| formula | symmetry | functional | remark | ΔH_f [eV per atom] |
|---|---|---|---|---|
| barium disulfide | Cmmm | PET-MAD-S 1.6 (machine-learned potential) | - | -1.67 |
| Ba2TiRuO6 | P4/mmm | PBE | - | -2.43 |
| SiSn | Pmma | MACE-MPA-0 (machine-learned potential) | - | 0.14 |
| Ta2Pt2SSe7 | Pm | PBE+D3(BJ) | - | -0.54 |
| Mg1 O2 Sn1 | P2₁/m | SevenNet-l3i5 (machine-learned potential) | doubtful: it relaxed to a cell whose proportions differ from the given one's by over 8% | -1.80 |
| Se2 Sn1 Zn1 | R3m | revPBE+D3(BJ) | doubtful: it includes the strain energy of another functional's geometry | -0.38 |
| YInAlGaO6 | R3 | LDA | doubtful: it includes the strain energy of another functional's geometry | -2.87 |
| Ga2 In1 O6 Sc1 | R3 | PBEsol | - | -2.26 |
| Ga2AuBi3 | P6/mmm | PBEsol | - | 0.07 |
| In2GaAsP2 | P4mm | PBE+D4 | doubtful: it includes the strain energy of another functional's geometry | 0.00 |
| Mo1 Re1 S2 Se2 | C2/m | PBEsol | doubtful: it includes the strain energy of another functional's geometry | -0.55 |
| Mo1 S6 W2 | Cm | rev-vdW-DF2 | doubtful: it includes the strain energy of another functional's geometry | -1.03 |